Computed values

- Pt2Ni3CuAl6 (Cm), Au substituting for Pt (next to 8 Al, 1 Cu, 4 Ni and 1 Pt), 1 in 6: HSE06 (remark: doubtful: it includes the strain energy of another functional's geometry) substitution energy E_sub 1.86 eV
- ordered Hf0.5Zr0.5O2 (No. 109), neutral hafnium on the zirconium site (HfZr), 48-atom simulation cell: HSE06 mean radial displacement of the defect's first coordination shell (positive outward) -0.004 Å, maximum change in position of a host atom 0.009 Å
- AlB2-type ScB2, phosphorus-on-boron substitution (PB), sublattice concentration 1/16: PBEsol substitution energy E_sub -0.39 eV
- 1T-TiSe2, cadmium-on-titanium substitution (CdTi), sublattice concentration 1/9: rev-vdW-DF2 (remark: doubtful: it includes the strain energy of another functional's geometry) substitution energy E_sub 3.72 eV
- Mo5Nb2Ta(100) (No. 139), 4.5 Å thick film: r2SCAN surface energy per unit area 2.86 J/m^2
- Sc2MnS4 (Fd-3m), neutral Mn-on-Sc antisite, 28-atom cell, from the pure elements: MACE-MPA-0 (machine-learned potential) (remark: not the ground state) E_f 3.54 eV
- InCuPd2(100) (No. 139), 10.1 Å thick film: vdW-DF3-opt1 (remark: doubtful) density of states N(E) averaged over approximately E_F ± 0.2 eV 0.378 states/eV per atom
- Bi2O2S (Pnnm), (001) surface, 5.7 Å film: vdW-DF3-opt1 electron affinity χ 4.94 eV
- Ti2TaSb (P42/mmc): HSE06 density of states N(E) averaged over approximately E_F ± 0.4 eV 1.026 states/eV per atom
- Ti3AgS6 (R-3), (11-20) surface, 5.8 Å film: HSE06 (remark: doubtful: it includes the strain energy of another functional's geometry) surface energy per unit area 0.51 J/m^2
- CuKSe (No. 194), neutral selenium vacancy (VSe), 24-atom simulation cell: PBEsol calculated occupied-unoccupied gap 0.151 eV
- BiTe2 (No. 12): PBEsol+D3 calculated maximum bandgap in the neighbourhood of the Fermi energy 0.266 eV, calculated occupied-unoccupied gap 0.266 eV
- Sb3SeS2 (P1): rev-vdW-DF2 mixing energy relative to SbSe and SbS in the Imm2 structure 4.981 meV/atom
- Ti3MoNi2 (P4/mmm), neutral Ti vacancy (next to 4 Mo, 4 Ni and 6 Ti), 24-atom cell: HSE06 density of states N(E) averaged over approximately E_F ± 0.4 eV 0.697 states/eV per atom
- MnCaOS(100) (No. 36), 9.4 Å thick film: r2SCAN+rVV10 (remark: not the ground state) valence band maximum below the vacuum level 3.93 eV
- Cu3NbS3Se (R3m), Mg substituting for Cu, 1 in 12: r2SCAN+rVV10 M_tot per cell 1 Bohr magnetons, maximum spin magnetic moment on a single atom 0.278 Bohr magnetons
- PbMgSSe(11-20) (No. 187), 6.0 Å thick film: SCAN+rVV10 valence band maximum below the vacuum level 5.14 eV
- corundum-type Ti2O3 (R-3c), Si substituting for O, 1 in 24: PBEsol (remark: doubtful: the average over energy may be far from the value at the Fermi level itself, and can even change the other way) density of states N(E) averaged over approximately E_F ± 0.4 eV 0.525 states/eV per atom
- Ba2Pt8As (Cm), Sr substituting for Ba, 1 in 6: HSE06 density of states N(E) averaged over approximately E_F ± 0.4 eV 0.358 states/eV per atom
- Au2MgBa, (11-20) slab, around 14 Å in thickness, indices relative to the ordered structure's axes, outermost Au exchanged for Pd: HSE12 calculated band gap E_g 0.00 eV
- ScSbSeTe2, bismuth-on-selenium substitution (BiSe) in a sheet, sublattice concentration 1/4: r2SCAN (remark: doubtful) electron work function 5.22 eV
- MnMoV2 (No. 225), titanium-on-vanadium substitution (Ti_V), 6.25% Ti substitution: r2SCAN-L density of states N(E) averaged over approximately E_F ± 0.4 eV 0.692 states/eV per atom
- PtTeCl2 (No. 2): TASK average electron effective mass 0.64 m_e
- Al5Pd2Ba (No. 71): BEEF-vdW (remark: doubtful: it includes the strain energy of another functional's geometry) ΔH_f -0.56 eV atom⁻¹